At the DFT (PBEsol) level, a B atom occupying an O lattice site (BO) in alpha-BeO (defect charge of -3) shows an on-site force constant of B along the softest direction of 25.5 eV/Å², an intermediate principal value of the onsite force-constant tensor Φ_ii of the boron atom of 33.1 eV/Å² and a B self-force constant along the stiffest principal axis of 33.2 eV/Å².